First-principles data

Q: What does PET-OMat-S (machine-learned potential) give for CoFe7 in Fm-3m, cubic?
A: The polycrystalline shear modulus in the Voigt-Reuss-Hill approximation is 79.10 GPa, the Hill Young's modulus E_H is 166.7 GPa, the C11 is 94.40 GPa, the C12 is 46.13 GPa, the C44 is 165.1 GPa and the ν (Hill average) is 0.053.

Task: estimate the r2SCAN meta-GGA result for BaRuO3 in P21/m.
Answer: polycrystalline shear modulus in the Voigt-Reuss-Hill approximation 60.27 GPa, Hill Young's modulus E_H 156.6 GPa, ν (Hill average) 0.299, longitudinal acoustic velocity (polycrystalline average) 5.548 km s⁻¹ and polycrystalline shear wave velocity 2.971 km s⁻¹

Q: What does MACE-MPA-0 (machine-learned potential) give for Ag4Al in R-3m, rhombohedral (lattice parameters set to Ag4Sn values)?
A: The polycrystalline shear modulus in the Voigt-Reuss-Hill approximation is 13.64 GPa, the Hill Young's modulus E_H is 36.46 GPa, the C11 is 56.02 GPa, the C12 is 31.10 GPa, the C13 is 22.88 GPa and the C33 is 68.62 GPa.

Task: estimate the EAM (force field) result for Ti4NiAg in P4/mmm, tetragonal.
Answer: polycrystalline shear modulus in the Voigt-Reuss-Hill approximation 34.24 GPa, Hill Young's modulus E_H 92.63 GPa, C11 141.5 GPa, C12 69.03 GPa, C13 99.66 GPa and C33 124.9 GPa

Q: What does GGA-PBEsol give for TlSbTe2 in R3m?
A: The polycrystalline shear modulus in the Voigt-Reuss-Hill approximation is 16.82 GPa, the Hill Young's modulus E_H is 43.41 GPa, the C11 is 54.01 GPa, the C12 is 23.00 GPa, the C13 is 25.31 GPa and the C33 is 56.41 GPa.

Task: estimate the PET-OMat-S+D3(BJ) (machine-learned potential) result for Kr in R-3m, rhombohedral.
Answer: polycrystalline shear modulus in the Voigt-Reuss-Hill approximation 1.01 GPa, Hill Young's modulus E_H 2.78 GPa, energy relative to the face-centred cubic (fcc) structure 0.09 meV per atom and ν (Hill average) 0.384

Task: estimate the PET-OMAD-S (machine-learned potential) result for MgHg2Te3 in P-3m1.
Answer: polycrystalline shear modulus in the Voigt-Reuss-Hill approximation 11.55 GPa, Hill Young's modulus E_H 32.06 GPa, C11 65.20 GPa, C12 37.65 GPa, C13 39.97 GPa and C33 63.62 GPa

Q: What does SevenNet-0 (machine-learned potential) give for MgSb2O6 in P-42_1m, tetragonal (lattice parameters set to MgBi2O6 values)?
A: The polycrystalline shear modulus in the Voigt-Reuss-Hill approximation is 51.00 GPa, the Hill Young's modulus E_H is 121.2 GPa, the C11 is 104.0 GPa, the C12 is 19.94 GPa, the C13 is 48.68 GPa and the C33 is 176.3 GPa.

Q: What does GGA-PBEsol give for CNAS (Ca3Al3Si2NbO14)?
A: The polycrystalline shear modulus in the Voigt-Reuss-Hill approximation is 44.17 GPa, the Hill Young's modulus E_H is 116.8 GPa, the C11 is 149.8 GPa, the C12 is 76.96 GPa and the C13 is 78.28 GPa.

Q: What does SevenNet-0 (machine-learned potential) give for Nb7Rh6 in R-3m?
A: The polycrystalline shear modulus in the Voigt-Reuss-Hill approximation is 34.14 GPa, the Hill Young's modulus E_H is 96.92 GPa, the C11 is 242.6 GPa, the C12 is 160.0 GPa, the C13 is 180.3 GPa and the C33 is 304.4 GPa.

Task: estimate the GFN1-xTB (tight binding) result for Ir7Sb in Fm-3m, cubic.
Answer: polycrystalline shear modulus in the Voigt-Reuss-Hill approximation 131.0 GPa, Hill Young's modulus E_H 327.1 GPa, C11 362.9 GPa, C12 143.5 GPa, C44 147.5 GPa and ν (Hill average) 0.248

Task: estimate the SevenNet-0 (machine-learned potential) result for Ni5AgSe in P4/mmm.
Answer: polycrystalline shear modulus in the Voigt-Reuss-Hill approximation 42.51 GPa, Hill Young's modulus E_H 116.1 GPa, C11 171.7 GPa, C12 116.3 GPa, C13 130.0 GPa and C33 220.9 GPa

Task: estimate the vdW-DF3-opt2 result for NaCuSe in P6_3/mmc, hexagonal.
Answer: polycrystalline shear modulus in the Voigt-Reuss-Hill approximation 22.70 GPa, Hill Young's modulus E_H 57.96 GPa, C11 124.7 GPa, C12 58.66 GPa, C13 17.09 GPa and C33 38.73 GPa

Task: estimate the MACE-MPA-0 (machine-learned potential) result for NbOF2 in P4/mmm.
Answer: polycrystalline shear modulus in the Voigt-Reuss-Hill approximation 50.29 GPa, Hill Young's modulus E_H 131.5 GPa, C11 228.3 GPa, C12 19.02 GPa, C13 23.92 GPa and C33 498.5 GPa

Q: What does Stillinger-Weber (force field) give for ordered Hg0.5Zn0.5Se0.25Te0.75 in P-4m2, tetragonal?
A: The polycrystalline shear modulus in the Voigt-Reuss-Hill approximation is 17.94 GPa, the Hill Young's modulus E_H is 48.10 GPa, the C11 is 67.53 GPa, the C12 is 35.30 GPa, the C13 is 43.97 GPa and the C33 is 74.54 GPa.

Q: What does MACE-MPA-0 (machine-learned potential) give for ordered Nb0.75Ta0.25Ti in P4/mmm, tetragonal (remark: doubtful: it relaxed to a cell whose proportions differ from the given one's by over 8%)?
A: The polycrystalline shear modulus in the Voigt-Reuss-Hill approximation is 16.02 GPa, the Hill Young's modulus E_H is 45.74 GPa, the C11 is 114.4 GPa, the C12 is 104.5 GPa, the C13 is 88.67 GPa and the C33 is 162.6 GPa.

Q: What does MACE-MPA-0 (machine-learned potential) give for Mg3Al2O6 in R3m?
A: The polycrystalline shear modulus in the Voigt-Reuss-Hill approximation is 45.86 GPa, the Hill Young's modulus E_H is 125.2 GPa, the C11 is 221.8 GPa, the C12 is 153.4 GPa, the C13 is 95.96 GPa and the C33 is 257.5 GPa.

Task: estimate the MACE-MPA-0 (machine-learned potential) result for Pd7Co in I4/mmm, tetragonal (remark: not the ground state).
Answer: polycrystalline shear modulus in the Voigt-Reuss-Hill approximation 59.05 GPa, Hill Young's modulus E_H 156.9 GPa, highest Γ-point phonon frequency of the simulation cell 224.2 cm-1, ν (Hill average) 0.328, longitudinal acoustic velocity (polycrystalline average) 4.564 km s⁻¹ and polycrystalline shear wave velocity 2.308 km s⁻¹

Q: What does GGA-PBEsol give for LaO2 in Fm-3m (remark: doubtful: the cell is unstable against strain in DFT)?
A: The polycrystalline shear modulus in the Voigt-Reuss-Hill approximation is 23.79 GPa, the Hill Young's modulus E_H is 67.13 GPa, the C11 is 133.7 GPa, the C12 is 121.2 GPa, the C44 is 52.95 GPa and the ν (Hill average) is 0.411.

Q: What does PET-OMat-S (machine-learned potential) give for ordered In0.2Al0.8As0.8Sb0.2 in I-4m2, tetragonal?
A: The polycrystalline shear modulus in the Voigt-Reuss-Hill approximation is 33.00 GPa, the Hill Young's modulus E_H is 83.42 GPa, the C11 is 109.8 GPa, the C12 is 23.43 GPa, the C13 is 44.05 GPa and the C33 is 87.47 GPa.

Q: What does MACE-MPA-0 (machine-learned potential) give for LiRu2P in Cmcm, orthorhombic (remark: doubtful: it relaxed to a cell whose proportions differ from the given one's by over 8%)?
A: The polycrystalline shear modulus in the Voigt-Reuss-Hill approximation is 65.08 GPa, the Hill Young's modulus E_H is 172.6 GPa, the ν (Hill average) is 0.326, the longitudinal acoustic velocity (polycrystalline average) is 5.716 km s⁻¹, the polycrystalline shear wave velocity is 2.903 km s⁻¹ and the Debye temperature (elastic) is 413.0 K.

Q: What does GFN1-xTB (tight binding) give for ZrSi3C4 in Amm2, orthorhombic (lattice parameters set to TiSi3C4 values)?
A: The polycrystalline shear modulus in the Voigt-Reuss-Hill approximation is 61.90 GPa, the Hill Young's modulus E_H is 172.1 GPa, the ν (Hill average) is 0.390, the longitudinal acoustic velocity (polycrystalline average) is 9.152 km s⁻¹ and the polycrystalline shear wave velocity is 3.886 km s⁻¹.

Q: What does SevenNet-l3i5 (machine-learned potential) give for Sc3SbO3 in C2/m, monoclinic?
A: The polycrystalline shear modulus in the Voigt-Reuss-Hill approximation is 20.86 GPa, the Hill Young's modulus E_H is 57.68 GPa, the ν (Hill average) is 0.383, the longitudinal acoustic velocity (polycrystalline average) is 4.924 km s⁻¹, the polycrystalline shear wave velocity is 2.147 km s⁻¹ and the Debye temperature (elastic) is 286.7 K.

Task: estimate the r2SCAN meta-GGA result for CdScPS in R3m, rhombohedral (lattice parameters set to CdInPS values).
Answer: polycrystalline shear modulus in the Voigt-Reuss-Hill approximation 13.95 GPa, Hill Young's modulus E_H 39.01 GPa, C11 83.87 GPa, C12 52.24 GPa and C13 50.42 GPa